First-principles data

HfF4 adsorbed on the Hf/N-terminated HfN(100) surface was studied in detailed balance with unit sticking on rev-vdW-DF2 (remark: this method missed its lab check on binding energies), where its log10 of the desorption rate constant in s⁻¹ (200 °C) equals -16.5, its log10 of the desorption rate constant in s⁻¹ (300 °C) equals -10.6 and its log10 of the desorption rate constant in s⁻¹ (400 °C) equals -6.6.

The As–Fe complex (As_{N}–Fe_{Ga}) in alpha-GaN (charge +2, spin 5/2, about Cs symmetry, nucleus: Ga with 4 N at 1.95 to 1.96 Å, 5.81 Å from the atom with the most spin) was studied in DD-PBE0 on HSE06 geometries (remark: a state with opposed spins is lower; not HSE06's ground state; the isotropic part lacks core polarization), where its isotropic ⁶⁹Ga hyperfine coupling a equals -4.68 MHz and its axial ⁶⁹Ga hyperfine coupling b (A∥ = a + 2b) equals 0.21 MHz.

Within r2SCAN+rVV10, the band of the torsion of OH bonded to Si (one mode per cell) at the reacting site before the step O-H* + SiMe3(NC4H8) → O-SiMe2(NC4H8)* + CH4 on amorphous SiO2 with 4.1 OH/nm² (cell covering 1.5 square nanometres) (remark: such values missed their lab check in r2SCAN+rVV10; one small patch, and a learned potential made the glass; less sure, as it couples to atoms that were held) is found to have a harmonic wavenumber of 528 cm-1 and a harmonic wavenumber with D in place of H of 387 cm-1.

Bi on W's site in amorphous Ni55W45 (mean over sites) was studied in RPBE on r2SCAN geometries (remark: not checked against measurements; a learned potential made the glass; only 1 site gave a value), where its substitution energy (against bulk Bi and bulk W) equals 2.03 eV.

An In atom (bonded to 5 O; 2.67 Å from the defect) at interstitial H (charge +1; as a hydroxyl; nearest metals Zn at 2.4 Å, Zn at 2.4 Å, Zn at 2.5 Å, Zn at 2.6 Å and Zn at 2.7 Å) in a-InZnO (In:Zn = 1:5) was studied in r2SCAN (remark: such values missed their lab check, which had only other elements; a learned potential made the glass; includes a lasting rearrangement of the glass), where its quadrupole coupling C_Q of ¹¹⁵In equals 187 MHz and its field-gradient asymmetry η equals 0.05.

the aqueous conversion of [Mo(C6H6O7)(OH)2(H2O)] (distorted octahedral, triplet, ligand bound by 1 alcohol OH and 2 carboxyl O, protonated at carboxyl O and coordinated alcohol O) to [MoO(C6H6O7)(H2O)3] (octahedral, singlet, ligand bound by 1 alcohol O and 1 carboxyl O, protonated at carboxyl O ×2) (balanced by liquid water; ligand, in any protonation state: citrate) was studied in ωB97M-V/SMD//B3LYP-D4 with no outer waters (remark: not checked against measurements), where its standard Gibbs energy change at 25 °C equals 5.5 kJ/mol.

Zn diffusing by the vacancy mechanism in tantalum aluminum carbide Ta2AlC [P63/mmc, #194] (substitutional on the Al site, paired with V_Al) was studied in PBEsol on r2SCAN geometries (remark: the same calculation in r2SCAN missed its lab check), where its activation energy of diffusion at a fixed vacancy concentration equals 0.73 eV.

N on Si's site near the interface of SiO2 on the polar faces of 4H-SiC (0.6 Å into the 4H-SiC from interface 2, the C face, (000-1), of 4H-SiC against SiO2, at a site bonded to 4 C) was studied in HSE06 (remark: one site in one model; its depth differs with its charge), where its net spin moment (charge state +2) equals 1 μB, its length of the N atom's shortest bond, to C (charge state +2) equals 1.317 Å, its intrinsic atomic orbital (IAO) charge of the N atom (charge state +2) equals -0.24 e and its largest Hirshfeld spin of one atom, on N (charge state +2) equals 0.49 μB.

the intermediate in the aqueous cleavage of the Si-C bond of SiF3-C6H5 (a cluster model of a low-k film, as made or after a plasma) by HF (3 further explicit waters, etchant at 1 mol/L, associative path; at this point: adduct) was studied in ωB97M-V/SMD//B3LYP-D4, where its Si-C Wiberg bond order (bond to the leaving group) equals 0.73, its intrinsic atomic orbital charge on the central Si equals 1.95 e and its intrinsic atomic orbital charge on the leaving C equals -0.45 e.

Within r2SCAN+rVV10//rev-vdW-DF2, *HCOOH → *COOH + *H on CH2CHCHCH2*-precovered Mo(110), 1.8 CH2CHCHCH2* nm⁻² (1.12 nm² of surface per periodic cell) (remark: the same calculation in rev-vdW-DF2 missed its lab check on clean surfaces' barriers; the layer has a lower arrangement that the search missed; the barrier may be too high, as the path starts above the reactants' lowest state; any barrier to entering the layer is left out) is found to have an energy of the transition state relative to the gas-phase reactant of -1.56 eV.

Within PBEsol on rescaled r2SCAN geometries, an unsupported 0.61-nm-thick nanosheet with (001) faces, made of palladium silicide PdSi [Pnma, #62] (8 atomic layers, Si termination top and bottom, bulk-truncated d12(Si–Pd) = 0.73 Å) is found to have a density of states at the Fermi level of 0.435 states/(eV atom).

Within optB88-vdW//rev-vdW-DF2, AlH(CH3)I* → Al(CH3)I* + H* on Al/Cu-terminated θ-CuAl2(101) (remark: this method puts whole depositions too far uphill) is found to have a reaction energy (each species adsorbed separately) of -0.08 eV.

H interstitial close to the Ge(110)/GeO2 interface (depth of 5.6 Å in amorphous GeO2 from interface 2, 1 O neighbor(s) in charge state +1, 1 O neighbor(s) in charge state -1) was studied in HISS (remark: one site in one model; a metastable level in HSE06; its rebonding leaves an atom further out short of a bond; the H stays a proton, with its electrons on the stack's own atoms; the same calculation in HSE06 missed its lab check), where its transition level above valence band of Ge (0/-1) equals 0.61 eV.

Within HSE06, the Ge–Mg complex (Ge_{In}–Mg_{In}) in bixbyite In2O3 (charge +1, spin 1/2, on the In site with 6 O at a mean 2.18 Å and the In site with 6 O at a mean 2.19 Å, about C1 symmetry, nucleus: In with 6 O at 2.11 to 2.29 Å, 2.29 Å from the atom with the most spin) (remark: a lower, rearranged state exists; the isotropic part lacks core polarization) is found to have an isotropic ¹¹⁵In hyperfine coupling a of -63.3 MHz and an axial ¹¹⁵In hyperfine coupling b (A∥ = a + 2b) of -2.35 MHz.

an oxidative-addition intermediate in the homogeneous gas reaction between PtCl2(CO) and GeH4 that produces PtH(GeH3)Cl2(CO) (on the singlet surface, new bonds made with the old ones still present) was studied in ωB97X-D3(BJ), where its Ge-H distance (bond that the reaction breaks) equals 1.72 Å, its Ge-H Mayer bond order (bond that the reaction breaks) equals 0.45, its Pt-Ge distance (bond that the reaction forms) equals 2.59 Å, its Pt-Ge Mayer bond order (bond that the reaction forms) equals 0.45, its Pt-H distance (bond that the reaction forms) equals 1.66 Å and its Pt-H Mayer bond order (bond that the reaction forms) equals 0.45.

Mn diffusing by the vacancy mechanism in molybdenum phosphide MoP [P-6m2, #187] (substitutional on the Mo site, paired with V_Mo) was studied in RPBE on r2SCAN geometries, where its magnetic moment of Mn (in the lowest state) equals 2.42 μB.

An O atom (neighbours Ga at 1.83 Å (which has 4 O), Ga at 1.92 Å (5 O), Ga at 2.05 Å (5 O)) in a-InGaO (In:Ga = 1:5) (quenched structure 1, no defects, broadening of 1 eV, energy axis shifted so the ZnO peak matches experiment) was studied in r2SCAN with a full core hole (remark: such values missed their lab check; a learned potential made the glass), where its onset of the O K-edge absorption (where the cross-section reaches 0.25 Mb) equals 532.23 eV, its centroid of the O K-edge absorption (over 528 to 548 eV) equals 538.78 eV, its peak energy of the O K-edge absorption (1st of 2 peaks) equals 534.4 eV and its peak energy of the O K-edge absorption (2nd of 2 peaks) equals 540.7 eV.

Within optB88-vdW//rev-vdW-DF2, OH* on hfac-precovered Ir(111) (1.9 hfac/nm²) (1.61 nm² cell, hfac: hexafluoroacetylacetonate) (remark: the same calculation in rev-vdW-DF2 missed its lab check on clean surfaces; the layer rearranges into a higher form than its reference, and a lower one may exist) is found to have a formation energy (against H2O(g) and H2(g)) of 0.11 eV.

the oxygen-vacancy–hydrogen complex near the interface of m-HfO2(001) grown on a-SiO2 (5.9 Å from interface 1 in m-HfO2) was studied in r2SCAN (remark: one site in one model; not checked against measurements), where its passivation reaction energy (negative if exothermic) exchanging atoms with H2 molecules (Fermi level at mid-gap of monoclinic HfO2) equals -1.02 eV.

Within r2SCAN ΔSCF on r2SCAN+rVV10 geometries, an N atom (in C6H14N; bonded to 2 C, and to 2 Zn of the surface) of the adsorbed product of the step SiH3* → SiH2* + H* (earlier: SiH3(NiPr2) dissociates at its bond to NiPr2) on bare (10-10) facet of hexagonal wurtzite ZnO (surface coverage 0.75 nm⁻²) (remark: its lab check passed, but had no case like this; the product may have lower forms) is found to have a core-level N 1s binding energy (from the vacuum level of the adsorbate-free surface, calibrated to one measured line) of 402.57 eV.

A Ga atom (bonded to 5 O; 3.41 Å from the defect) at an O vacancy holding one H (charge -1; as H on metal; the missing O was bonded to 3 Ga; nearest metals Ga at 1.6 Å, In at 2.2 Å, Ga at 2.3 Å, Ga at 2.9 Å and Ga at 3.4 Å) in amorphous In-Ga oxide (In:Ga = 1:2) was studied in LAK on r2SCAN geometries (remark: such values missed their lab check; a learned potential made the glass; metals trap two of the electrons, and in HSE06 such forms are almost never as stable as charge +1), where its quadrupole coupling C_Q of ⁷¹Ga equals 17.8 MHz.

The Ga–vacancy complex (Ga_{Al}–V_{N}) in wurtzite AlN [P63mc, #186] (μ_tot(q = 0) = 1 μB, μ_tot(q = -1) = 0 μB, q = 0 in a metastable atomic configuration) was studied in HISS (remark: such barriers missed their lab check, and real ones can be far lower), where its classical capture barrier from the configuration-coordinate curves (electron capture at charge 0) equals 0.16 eV and its Marcus capture barrier (electron capture at charge 0) equals 0.14 eV.

aqueous Si-O scission with HF2⁻ as the etching species (Si(OH)3-OSi(OH)F2 cluster for SiO2) (with 3 extra explicit water molecules and 1 M etchant, via an associative route) was studied in ωB97M-V/SMD//B3LYP-D4 (remark: this method missed its lab check), where its Gibbs energy barrier at 25 °C (largest rise from the reactants or any minimum reached first) equals 34.2 kJ/mol and its log10 of the Eyring rate per bond in s⁻¹ (25 °C, 1 mol/L of etchant) equals 6.8.

Within HISS, an O vacancy near the interface of orthorhombic HfO2(100) on amorphous Al2O3 (o-HfO2, d = 2.8 Å from interface 2, 4 Hf neighbours) (remark: one site in one model; the same calculation in HSE06 missed its lab check) is found to have a transition level above valence band of orthorhombic HfO2 (0/-1) of 6.10 eV and a transition level above valence band of orthorhombic HfO2 (-1/-2) of 6.38 eV.

The adsorbed product of the step C-H* + ZnEt2 → C-ZnEt* + C2H6 on hydrogen-terminated diamond(111) with one H per top C atom (surface coverage 1.14 nm⁻²) was studied in r2SCAN on r2SCAN+rVV10 geometries (remark: the product may have lower forms), where its shift of the vacuum level by the adsorbate (relative to the adsorbate-free surface) equals 0.27 eV.

Within HSE06, the in-layer B interstitial defect in free-standing ML 1T-SnS2 (remark: the defect holds the carrier little better than the perfect sheet does; a charge is only barely stable; such values missed their lab check) is found to have a transition level above valence band (+2/+1) of 0.13 eV, a transition level below conduction band (+2/+1) of 2.39 eV and a transition level relative to the vacuum level (+2/+1) of -7.31 eV.

An O atom (bonded to 1 In and 2 Ga; 3.72 Å from the defect) at interstitial H (charge +1; as a hydroxyl; nearest metals Ga at 2.4 Å, Zn at 2.5 Å, In at 2.6 Å, In at 2.8 Å and Zn at 3.4 Å) in amorphous In-Ga-Zn oxide (In:Ga:Zn = 1:4:1) was studied in HSE06 on r2SCAN geometries (remark: such values missed their lab check; a learned potential made the glass), where its quadrupole coupling C_Q of ¹⁷O equals 6.25 MHz.

Within RPBE ΔSCF on r2SCAN+rVV10 geometries, an O atom (bonded to C and Al) of intact adsorbed Al(OMe)3 on bare Cu(111) (coverage 1.14 per nm²) (remark: its lab check passed, but had no case like this) is found to have a core-level O 1s binding energy (from the Fermi level, calibrated to one measured line) of 530.84 eV.

Within HSE06 on r2SCAN geometries, an O atom (bonded to 1 In and 2 Ga; 2.74 Å from the defect) at interstitial H (charge -1; as a hydroxyl; nearest metals In at 2.6 Å, In at 2.6 Å, Ga at 2.7 Å, In at 2.7 Å and Ga at 3.0 Å) in a-InGaZnO (In:Ga:Zn = 3:2:1) (remark: such values missed their lab check; a learned potential made the glass; it may ionize in a larger cell; metals trap two of the electrons, and in HSE06 such forms are almost never as stable as charge +1) is found to have a quadrupole coupling C_Q of ¹⁷O of 6.60 MHz.

An O atom (bonded to 1 Ga at 1.90 Å, 1 Zn at 1.97 Å and 2 In at 2.15 to 2.25 Å; 3.2 Å from the defect's centre; 7.0 Å into the amorphous InGaZnO4 from the other interface) at an O vacancy with added 2 H (charge +2; 6.8 Å into the amorphous InGaZnO4 from the interface) in a stack of a-Al2O3/a-InGaZnO4 stack was studied in PBEsol ΔSCF on HSE06 geometries (remark: atoms' shifts narrowly missed their lab check; one small model of the interface; includes a wider rearrangement of the stack; atoms move off their sites), where its core-level O 1s binding-energy shift (relative to the same atom without the defect) equals 0.58 eV, its initial-state part of the O 1s shift (relative to the same atom without the defect) equals 0.47 eV and its final-state (screening) part of the O 1s shift (relative to the same atom without the defect) equals 0.11 eV.

Within r2SCAN, an In atom (bonded to 5 O; to 6 O without the defect; 3.49 Å from the defect) at an O vacancy with one H 4.6 Å away (charge +1; as H on metal; the missing O was bonded to 1 In and 3 Zn; the metals nearest to the vacant site are Zn at 1.9 Å, Zn at 2.3 Å, In at 2.6 Å, Zn at 2.9 Å and Ga at 3.2 Å) in InGaZnO4 (amorphous, quench rate = 270 K/ps) (remark: not checked against measurements; a learned potential made the glass; includes a lasting rearrangement of the glass; without the cell's charged background, about 0.2 eV higher per unit of positive charge; with the core hole its sign may differ) is found to have an initial-state In 1s binding-energy shift (relative to its element's mean in the defect-free film) of -0.28 eV and an initial-state In 1s binding-energy shift (relative to the same atom without the defect) of -0.39 eV.

Within r2SCAN, a substitutional Cr impurity at the Mo site (Cr_{Mo}) in molybdenum silicide MoSi2 [I4/mmm, #139] is found to have a Bader charge of Cr of 0.45 e, a magnetic moment of Cr of 0 μB, a shortest Cr-Si distance of 2.56 Å and a shortest Cr-Mo distance of 3.19 Å.